β-tin nitride [P63/m], (0001) surface, 5.2 Å thin film by PBEsol → CBM depth below vacuum 5.61 eV